Simulation summary

AgAl2S3Br (space group Cm) | DFT (LDA) (remark: doubtful: it includes the strain energy of another functional's geometry) | energy of formation: -0.99 eV per atom